First-principles data

Q: What does r²SCAN give for NbV₃Mn₄ (Pmmm, #47)?
A: The electric field gradient Vzz at Nb is 1.12 ×10²¹ V/m², the (Vxx − Vyy)/Vzz at the Nb site is 0.22, the unsigned quadrupole coupling constant (QCC) of Nb is 8.70 MHz and the highest nuclear quadrupole resonance frequency of niobium is 1.44 MHz.

Q: What does r²SCAN give for La₃Zn₂Ga (Cmmm, #65)?
A: The magnetic moment per atom is 0.00 μB/atom.

Task: estimate the r²SCAN result for ordered In₁.₅Ga₄.₅Sn (Immm, #71).
Answer: DOS(EF) (with SOC) 0.37 per eV per atom

Q: What does r²SCAN + SOC give for MnNi₆As (P4/mmm, #123)?
A: The MAE density is -0.21 MJ/m³, the magnetic anisotropy energy (MAE) is -0.017 meV per magnetic atom and the spin-only saturation magnetization μ₀M_s is 0.91 T.

Q: What does r²SCAN give for CeSi₃N₅ (P2₁2₁2₁, #19)?
A: The average partial charge on cerium by Bader partitioning is 2.04 e, the average partial charge on silicon by Bader partitioning is 3.19 e and the average partial charge on nitrogen by Bader partitioning is -2.32 e.

Task: estimate the r²SCAN result for Rb₂KYbF₆ (P2₁/c, #14).
Answer: electric field gradient Vzz at Rb -2.55 ×10²¹ V/m², (Vxx − Vyy)/Vzz at the Rb site 0.20, unsigned quadrupole coupling constant (QCC) of Rb 8.24 MHz, highest nuclear quadrupole resonance frequency of rubidium 4.15 MHz, electric field gradient Vzz at K -0.53 ×10²¹ V/m² and (Vxx − Vyy)/Vzz at the K site 0.40

Task: estimate the HSE06 result for Ti₃RuSe₆ (R-3, #148).
Answer: theoretical minimum direct energy gap 0.26 eV

Q: What does r²SCAN give for Sc₄Ru₂PdGa (R-3m, #166)?
A: The R(450 nm) is 41 %, the R(550 nm) is 46 %, the R(633 nm) is 42 % and the R(650 nm) is 42 %.

Q: What does r²SCAN give for Na₂BiScS₄ (P2/m, #10)?
A: The minimum Sc–S interatomic distance is 2.63 Å, the minimum Bi–S interatomic distance is 2.79 Å and the minimum Na–S interatomic distance is 2.83 Å.

Task: estimate the r²SCAN+U result for SrAgPuCl6 (P-31c).
Answer: magnetic moment at the Pu site 4.72 Bohr magnetons

Task: estimate the r²SCAN+rVV10 result for Nd₃CBr₅ (P-1, #2).
Answer: electric field gradient Vzz at C -2.44 ×10²¹ V/m² and (Vxx − Vyy)/Vzz at the C site 0.01

Q: What does r²SCAN+rVV10 give for TiNb₂Se₄S₂ (R3m, #160)?
A: The occupation n_3d per Ti atom is 2.6, the EF-referenced center of mass of the occupied Ti 3d partial DOS is -3.08 eV, the occupation n_4d per Nb atom is 4.1, the occupation n_4p per Se atom is 4.3, the EF-referenced center of mass of the occupied Se 4p partial DOS is -2.93 eV and the occupation n_3p per S atom is 4.5.